Within G0W0 from r²SCAN, trigonal InSiS3 (P-31m) is found to have a computed G₀W₀ QP energy gap taken as input to the ionization rates of 2.41 eV, a fast impact ionisation onset E_onset for holes (G₀W₀) of 4.6 eV and a one-shot GW lifetime of electrons 15 eV above the bottom of the conduction band of 0.62 fs.